Computed values

* substrate-free HfO₂ film 6 cation layers thick, cut parallel to the (100) plane of the antipolar Pbca crystal, indexing cell 10.0 × 5.2 × 5.0 Å, biaxial strain: +3%, adsorbates: none: HSE06 on r2SCAN+rVV10 geometries (remark: not checked against measurements) ΔE_bulk of the parent crystal at the same strain vs. the strain-free m-phase (P21/c) 139.4 meV per cation
* (111)-cut slab of cubic ZrO₂ (P4̄3m) with 5 cationic layers and vacuum on both sides, at +3% biaxial strain, bare, held to its symmetry: LDA on r2SCAN+rVV10 geometries (remark: not checked against measurements) ΔE_bulk of the parent crystal at the same strain vs. the strain-free m-phase (P21/c) 149.1 meV per cation
* unsupported (112) nanosheet comprising 8 cationic layers of t-Hf₀.₅Zr₀.₅O₂ (P42/nmc), +1.5% equibiaxial strain, adsorbate-free, plane-by-plane Hf/Zr alternation, hkl relative to a 3.6 × 3.6 × 5.2 Å cell: one-shot HSE06 on r2SCAN+rVV10 orbitals and geometries (remark: not checked against measurements) ΔE_bulk of the parent crystal at the same strain vs. the strain-free m-phase (P21/c) 138.9 meV per cation